{"compound": "MgCdSeTe", "space_group": "I212121", "method": "r²SCAN", "remark": "without LO-TO splitting", "highest-frequency Γ mode without LO–TO splitting [cm^-1]": 273}
{"compound": "MgCd5S6", "space_group": "C222", "method": "PBEsol", "remark": "without LO-TO splitting", "highest-frequency Γ mode without LO–TO splitting [cm^-1]": 343}
{"compound": "CaPdAl6", "space_group": "P4/mmm", "system": "-0.8% biaxial strain in the (001) plane", "method": "MACE-MPA-0 (machine-learned potential)", "remark": "without LO-TO splitting", "highest-frequency Γ mode without LO–TO splitting [cm^-1]": 363}
{"compound": "ordered Sc0.625Ga0.375N", "space_group": "R-3m", "method": "r²SCAN", "remark": "without LO-TO splitting", "highest-frequency Γ mode without LO–TO splitting [cm^-1]": 695}
{"compound": "TaTiWMo", "space_group": "F-43m", "method": "PBEsol", "remark": "without LO-TO splitting", "highest-frequency Γ mode without LO–TO splitting [cm^-1]": 267}
{"compound": "FeNi2MgN", "space_group": "P4/mmm", "method": "SevenNet-l3i5 (machine-learned potential)", "remark": "without LO-TO splitting", "highest-frequency Γ mode without LO–TO splitting [cm^-1]": 571}
{"compound": "ordered Sc0.5In0.5N", "space_group": "R3m", "system": "+1.5% uniaxial strain along [0001], other dimensions held", "method": "PBEsol", "remark": "without LO-TO splitting", "highest-frequency Γ mode without LO–TO splitting [cm^-1]": 573}
{"compound": "ordered In0.25Al0.75Se", "space_group": "P63mc", "system": "at 1.5 GPa", "method": "HSE06+D3(BJ)", "remark": "without LO-TO splitting", "highest-frequency Γ mode without LO–TO splitting [cm^-1]": 482}
{"compound": "MnPd2", "space_group": "C2/m", "method": "r²SCAN", "remark": "not the ground state; without LO-TO splitting", "highest-frequency Γ mode without LO–TO splitting [cm^-1]": 216}
{"compound": "LuZrTi2P2", "space_group": "I4mm", "system": "-0.75% biaxial strain in the (001) plane", "method": "MACE-MPA-0 (machine-learned potential)", "remark": "without LO-TO splitting", "highest-frequency Γ mode without LO–TO splitting [cm^-1]": 339}
{"compound": "Ni5Al3", "space_group": "Cmmm", "system": "+3% biaxial strain in the (010) plane, other dimensions held", "method": "r²SCAN", "remark": "without LO-TO splitting", "highest-frequency Γ mode without LO–TO splitting [cm^-1]": 364}
{"compound": "AlB2Sb3", "space_group": "P3m1", "method": "PET-MAD-S 1.6 (machine-learned potential)", "remark": "without LO-TO splitting", "highest-frequency Γ mode without LO–TO splitting [cm^-1]": 590}
{"compound": "Co3Ag2Ru3", "space_group": "P3m1", "method": "r²SCAN", "remark": "not the ground state; without LO-TO splitting", "highest-frequency Γ mode without LO–TO splitting [cm^-1]": 287}
{"compound": "BaH4O2BrCl", "space_group": "Cm", "method": "PBEsol", "remark": "without LO-TO splitting", "highest-frequency Γ mode without LO–TO splitting [cm^-1]": 3408}
{"compound": "PbClI", "space_group": "P3m1", "method": "LDA", "remark": "without LO-TO splitting", "highest-frequency Γ mode without LO–TO splitting [cm^-1]": 155}
{"compound": "ordered Ga0.2Al0.8Sb", "space_group": "I-4", "method": "PET-MAD-S 1.6 (machine-learned potential)", "remark": "without LO-TO splitting", "highest-frequency Γ mode without LO–TO splitting [cm^-1]": 307}